Simulation summary

According to TASK, a regular As-As bond with added 2 H near the interface of Al2O3 on As-terminated In0.5Ga0.5As(001) (1.2 Å into the In0.5Ga0.5As from interface 2, the lower As-terminated (001) face of In0.5Ga0.5As against Al2O3) (remark: one site in one model; one charge is only metastable; the same calculation in HSE06 missed its lab check) has a +1/0 trap level above the In0.5Ga0.5As valence band edge of -0.71 eV.